Simulation summary

At the PBEsol + Landauer transport level, interstitial C at the asymmetric 33.6° grain boundary (-2 -13 5)/(-3 -3 2) (Σ33) in bcc Mo (site ranked 40 of 76 from the most stable by a learned potential, 0.72 solute atoms per nm²) (remark: the same calculation in r2SCAN missed its lab check on pure metals' clean boundaries) shows a segregation-induced change in GB specific resistance of 0.066 fΩ m², a resistance–area product (RA) of 0.879 fΩ m², an electron reflection coefficient R (mean), (-2 -13 5) side incidence of 52.8 %, an electron reflection coefficient R (mean), (-3 -3 2) side incidence of 52.1 % and a Landauer conductance divided by cross-sectional area of 0.5967 ×10¹⁵ S/m².

According to LAK + Landauer transport, P at the Σ5 [001] symmetric tilt grain boundary with (210) boundary plane in fcc Cu (substitutional (Cu replaced), solute loading 3.5 atoms per nm²) (remark: the same calculation in r2SCAN missed its lab check on pure metals' clean boundaries; the solute changed the boundary's structure; may not be converged) has a segregation-induced change in GB specific resistance of 0.424 fΩ m², a resistance–area product (RA) of 0.569 fΩ m², a 1 − T̄ (T̄ = mean electron transmission probability) of 39.7 % and a Landauer conductance divided by cross-sectional area of 0.6966 ×10¹⁵ S/m².

According to r²SCAN + Landauer transport, interstitial H at the (10 -6 -4 1)/(8 -6 -2 -9) asymmetric grain boundary (70°) of hcp Ru (site ranked 2 of 112 by stability with a machine-learned interatomic potential (1 = most stable), 0.99 solute atoms/nm²) (remark: this method missed its lab check on pure metals' clean boundaries) has a segregation-induced change in GB specific resistance of -0.001 fΩ m², a resistance–area product (RA) of 0.758 fΩ m², an electron reflection coefficient R (mean), (10 -6 -4 1) side incidence of 51.6 %, an electron reflection coefficient R (mean), (8 -6 -2 -9) side incidence of 57.4 % and a Landauer conductance divided by cross-sectional area of 0.7184 ×10¹⁵ S/m².